According to PBE, K2AgCoF6 (Fm-3m, cubic) has a cell volume per atom of 16.0 Å³/atom.

At the LDA level, PbSiBiSb (R3m, rhombohedral) shows a B_0 of 45 GPa.

According to GFN1-xTB (tight binding), wurtzite InP (P63mc) (+1.6% uniaxial strain along [1-100]) has a lowest zone-center optical phonon frequency (negative if imaginary) of 46.20 cm⁻¹.

At the PBEsol level, HfWN2 (P4/mmm, tetragonal) shows a D_calc of 15.18 g/cm3, an average nearest-neighbor distance ⟨d_NN⟩ of 2.201 Å, a unit cell dimension a of 3.112 Å, a cell length c of 4.409 Å and a mean bond length between the Hf site and its 6 nearest neighbours of 2.202 Å.

According to MACE-MPA-0 (machine-learned potential), HfZrSi2O8 (I-4m2, tetragonal) has a B_0 of 207 GPa.

According to PET-OMAD-S (machine-learned potential), Be12Zr (I4/mmm, tetragonal) has a stiffness matrix element C44 of 108.2 GPa.

At the PET-MAD-S 1.6+D3(BJ) (machine-learned potential) level, Na2TaNbS6 (Fm-3m) shows a cell volume per atom of 22.2 Å³/atom.

According to PBEsol, TiSiC2 (P3m1, trigonal) (under uniaxial strain of -1% in the [0001] direction) has a mean transverse normal strain of 0.287 %.

At the PBE+D3 level, PbGeO3 (Cmcm, orthorhombic) shows a conduction-band effective mass of 0.61 m0.

According to GW (G0W0@PBE), AlBN2 (P3m1, trigonal) (under biaxial strain of -2.4% in the (0001) plane) has a calculated direct gap E_g,dir of 6.469 eV.

At the SevenNet-0 (machine-learned potential) level, Sr2TiRuO6 (I4/m, tetragonal) (remark: without LO-TO splitting) shows a highest optical phonon frequency at Γ of 727 cm⁻¹.

At the PET-MAD-S 1.6 (machine-learned potential) level, Mg2MoAs2F (P-6m2, hexagonal) shows a B_0 of 76 GPa.

At the PET-OMat-S (machine-learned potential) level, Ag5CuSn2 (Pm, monoclinic) (under uniaxial strain of -0.5% in the [100] direction) shows a cell volume per atom of 18.7 Å³/atom.

According to GFN1-xTB (tight binding), ordered Ge0.25Si0.75C (P3m1, trigonal) (at 5 gigapascals) has a conduction-band effective mass of 0.50 m0.

At the HSE06@PBE level, NaCsGeCl6 (F-43m, cubic) (under biaxial strain of +0.8% in the (110) plane) shows a calculated direct gap E_g,dir of 2.793 eV.

At the r²SCAN+D3(BJ)-ATM level, Ga2Al2PAs3 (P-4m2, tetragonal) (under biaxial strain of -1% in the (001) plane) shows a calculated direct gap E_g,dir of 1.633 eV.